Computed values

r2SCAN on r2SCAN+rVV10 geometries gives an N atom (bonded to 3 C and In) of intact adsorbed (3-dimethylaminopropyl)dimethylindium on bare a-InGaZnO<sub>4</sub> (θ = 0.86 nm⁻²) (remark: one small patch, and a learned potential made the glass; partly dissociated, with a bond stretched by over 18%; at best metastable, as a reacted form is lower) a ground-state Bader charge of N of -1.13 e, a net Bader charge of the core-ionized nitrogen atom, core-hole charge included of -1.13 e and a Bader electrons gained by the adsorbate upon core-hole creation (overestimates the charge transfer) of 0.14.